rhombohedral ordered Cd0.5Zn0.5Se0.75Te0.25 (No. 160), (11-20) slab, 4.2 Å thin film by HSE06 → electron affinity 3.32 eV
hexagonal VIrGa (No. 189) by PET-OMat-S (machine-learned potential) → bulk modulus 201 GPa